Calculated properties

Formula, Symmetry, Case, Theory, Electron affinity [eV]
CrBr3, R-3, "sheet, 2 layers", r2SCAN, 4.86